HfNbCN [P3m1] by DFT (r2SCAN) -> DOS near EF (about ±0.2 eV) 0.148 states/eV per atom